[r²SCAN+rVV10 with HSE06 band edges] MoP (10-10) (P-6m2) on Bi4Ge3O12 (100) (I-43d) (remark: this method failed a lab check: a barrier's change between two metals on one substrate): n-SBH = 1.72 eV
[DFT (r2SCAN)] Au2PdHf in Pmmn, Au-197 Moessbauer spectrometry: QS(Au) = -0.61 mm/s, electric field gradient (EFG) Vzz at gold nuclei = -5.18 ×10²¹ V/m², ηQ(Au) = 0.87
[DFT (r2SCAN)] Au2AgCa in Cmcm: electric field gradient (EFG) Vzz at gold nuclei = 8.97 ×10²¹ V/m², ηQ(Au) = 0.04, absolute value of eQV_zz/h at the gold nucleus = 119 MHz, highest Au NQR frequency = 59.3 MHz
[r²SCAN+U+rVV10] CuOsBr6 in C2/m: electric field gradient (EFG) Vzz at osmium nuclei = 17.2 ×10²¹ V/m², ηQ(Os) = 0.15
[DFT (r2SCAN)] CaIr4B4 in P42/nmc: absolute value of eQV_zz/h at the iridium nucleus = 208 MHz, highest Ir NQR frequency = 113 MHz, ηQ(B) = 0.37
[r²SCAN with spin–orbit coupling] ordered CaTe0.8S0.2 in Immm: intrinsic Seebeck coefficient along the a axis at 900 K = -13 uV/K
[DFT (r2SCAN)] IrCo2 in P6/mmm, Ir-193 Moessbauer spectrometry: QS(Ir) = -1.13 mm/s, electric field gradient (EFG) Vzz at iridium nuclei = -7.31 ×10²¹ V/m², ηQ(Ir) = 0.00
[r²SCAN with spin–orbit coupling] 33R-SiC in R3m, electrons: peak τ-scaled power factor σS²/τ at 600 K = 32 ×10¹⁰ W/(m K² s), peak τ-scaled power factor σS²/τ at 900 K = 54 ×10¹⁰ W/(m K² s)
[DFT (r2SCAN)] Sr5Ge2P in I4/mcm: volume = 31.3 Å³ per atom
[r²SCAN with spin–orbit coupling] KFeCr2O9 in P21/m: orbital moment μL of Fe with magnetisation parallel to [201] = 0.022 Bohr magnetons, orbital moment μL of Fe with magnetisation parallel to [3 0 −4] = 0.015 Bohr magnetons
[hybrid DFT (HSE06)] delafossite CuSmO2, free holes: peak τ-scaled power factor σS²/τ at 300 K = 31 ×10¹⁰ W/(m K² s), peak τ-scaled power factor σS²/τ at 600 K = 57 ×10¹⁰ W/(m K² s), peak τ-scaled power factor σS²/τ at 900 K = 70 ×10¹⁰ W/(m K² s)
[hybrid DFT (HSE06)] amorphous GeO2, C on O's site, mean over sites (remark: this method missed its lab check; a learned potential made the glass; only 3 of 6 sites gave a value): vertical transition level (+1 → 0) relative to the valence band maximum = 5.10 eV, vertical charge transition level below the CBM, charge +1 to 0 = 0.15 eV
[DFT (r2SCAN)] Ga4Au4Rb in I4/m: electric field gradient (EFG) Vzz at gold nuclei = 34.1 ×10²¹ V/m², ηQ(Au) = 0.11
[DFT (r2SCAN)] Ni2FeS4 in Fd-3m: mean spins by Hirshfeld partitioning (Fe) = 3.27 μB
[HSE06 with spin–orbit coupling] ZnBa2AsN in P21/m: S (undoped, τ ∝ 1/DOS, 600 K) = 843 uV/K
[DFT (r2SCAN)] PtZr4Si in P4/mcc: shortest Pt–Pt distance = 2.71 angstrom, shortest Si–Si distance = 2.71 angstrom, NN Zr–Si separation = 2.82 angstrom
[r²SCAN with spin–orbit coupling] Bi2Sr5Te2S6 in P-3m1 (remark: The undoped crystal's own electrons and holes change the coefficient by 10 μV/K or more up to 10¹⁸ per cm³ at 600 K and up to 10¹⁹ at 900 K, and the second set's often at heavier doping and lower temperature too. Those values, of which some even have their sign reversed, hang on the gap, and on giving electrons and holes the same relaxation time. r2SCAN usually makes a gap too narrow. HSE06 gives these bands a gap of 0.61 eV): Seebeck coefficient Sc of the undoped material at 300 K = 181 uV/K
[r²SCAN with spin–orbit coupling] Ga3Rh4Fe in P4/mmm: orbital moment per Fe atom (M ∥ c) = 0.066 Bohr magnetons, orbital moment per Rh atom (M ∥ c) = 0.014 Bohr magnetons, orbital magnetic moment of iron with spins along the a axis = 0.046 Bohr magnetons, orbital magnetic moment of rhodium with spins along the a axis = 0.015 Bohr magnetons
[r²SCAN with spin–orbit coupling] Mn2IrSi in I-4m2: magnetocrystalline anisotropy constant = 3.70 MJ/m³, magneto-crystalline anisotropy energy E_MCA = 0.61 meV per magnetic atom
[DFT (r2SCAN)] CoFeTiSc in F-43m: mean spins by Hirshfeld partitioning (Fe) = 1.08 μB, mean spins by Hirshfeld partitioning (Co) = 1.02 μB
[r²SCAN with spin–orbit coupling] InSbTe2 in R3m, free holes (remark: The undoped crystal's own electrons and holes change the coefficient by 10 μV/K or more up to 10²⁰ per cm³ at 300 K, up to 10²⁰ at 600 K and up to 10²⁰ at 900 K, and the second set's often at heavier doping and lower temperature too. Those values hang on the overlap, and on giving electrons and holes the same relaxation time. r2SCAN can close a real gap. HSE06 gives these bands no gap): 900 K Seebeck coefficient when doped to 1e+18 carriers per cubic centimeter = 1 uV/K, 900 K Seebeck coefficient when doped to 1e+19 carriers per cubic centimeter = 6 uV/K
[DFT (r2SCAN)] CaPtGe in P21/c: electric field gradient (EFG) Vzz at platinum nuclei = 29.2 ×10²¹ V/m², ηQ(Pt) = 0.16
[DFT (r2SCAN)] AuFr in Cmcm, Au-197 Moessbauer spectrometry: QS(Au) = 2.17 mm/s, electric field gradient (EFG) Vzz at gold nuclei = 18.8 ×10²¹ V/m², ηQ(Au) = 0.73
[r²SCAN with spin–orbit coupling] PtPd4Mn in Cmmm: μ_orb of Mn (spins ∥ b) = 0.019 Bohr magnetons, μ_orb of Pt (spins ∥ b) = 0.060 Bohr magnetons, orbital magnetic moment of manganese with spins along the a axis = 0.019 Bohr magnetons, orbital magnetic moment of platinum with spins along the a axis = 0.118 Bohr magnetons
[DFT (r2SCAN)] Al3PtSr2 in P63/mmc: electric field gradient (EFG) Vzz at platinum nuclei = -4.44 ×10²¹ V/m², ηQ(Pt) = 0.00
[DFT (r2SCAN)] HgNa2K3F9 in P-3m1: electric field gradient (EFG) Vzz at mercury nuclei = -3.75 ×10²¹ V/m², ηQ(Hg) = 0.00
[r²SCAN+rVV10] AlHg2CsS4 in I222: absolute value of eQV_zz/h at the mercury nucleus = 643 MHz, highest Hg NQR frequency = 322 MHz
[DFT (r2SCAN)] MnLiBr4 in P2/m: spin wave stiffness parameter Dsw = 104 meV Å², magnetic exchange stiffness (Aex) = 1.1 pJ/m
[DFT (r2SCAN)] CaCu5-type Co5Gd, Gd-155 Moessbauer spectrometry: electric field gradient (EFG) Vzz at gadolinium nuclei = 15.8 ×10²¹ V/m², ηQ(Gd) = 0.21
[DFT (r2SCAN)] FeAg2GeS4 in I-4: single-axis rms displacement u_rms (Ag, 0 K) = 0.055 angstrom, single-axis rms displacement u_rms (Fe, 0 K) = 0.049 angstrom, single-axis rms displacement u_rms (Ge, 0 K) = 0.042 angstrom, single-axis rms displacement u_rms (S, 0 K) = 0.053 angstrom
[DFT (r2SCAN)] OsMgAcO6 in P312, Os-189 Moessbauer spectrometry: quadrupole coupling eQV_zz at the Os site = -21.16 mm/s, electric field gradient (EFG) Vzz at osmium nuclei = -29.7 ×10²¹ V/m², ηQ(Os) = 0.00
[r²SCAN with HSE06 band edges] BaSiP2O8 in C2/m, Si self-interstitial (Si_i), in the growth that favours it most: energy of formation for net charge +2 with the electron chemical potential at the VBM = -0.42 eV